First-principles data

We ran PBEsol on a (010)-oriented surface of NbMo [Cmmm] (13.6 Å film) and found that its mean nearest-neighbour distance is 2.721 angstrom, its z_max − z_min of the slab's atomic positions is 11.37 angstrom and its shortest interatomic contact is 2.660 angstrom.
When the (110) surface of Fe2PtNi3 [P4/mmm] (3.6 Å film) is calculated with PBEsol, the mean nearest-neighbour distance is 2.402 angstrom, the z_max − z_min of the slab's atomic positions is 1.934 angstrom and the shortest interatomic contact is 2.370 angstrom.
When a (10-10)-oriented surface of Pb2SSe [R-3m] (4.9 Å film) is calculated with PBEsol, the mean nearest-neighbour distance is 2.774 angstrom, the z_max − z_min of the slab's atomic positions is 3.531 angstrom and the shortest interatomic contact is 2.677 angstrom.
We ran PBEsol on a (010)-oriented surface of HfTiO4 (hafnium titanate) [P21212] (10.2 Å film) and found that its mean nearest-neighbour distance is 1.890 angstrom, its z_max − z_min of the slab's atomic positions is 9.287 angstrom and its shortest interatomic contact is 1.796 angstrom.